{"compound": "RuAl intermetallic", "space_group": "Pm-3m", "system": "randomly distributed substitutional Zr on Al sites, Al-site fraction 6%, overall site fraction 2.8/100", "method": "LDA on PBEsol geometries", "density of states at the Fermi level [states/(eV atom)]": 0.81}
{"compound": "a-Rh50Ti50", "system": "prepared by the melt-quenching technique", "method": "PBEsol", "remark": "a learned potential made the glass", "density of states at the Fermi level [states/(eV atom)]": 0.86}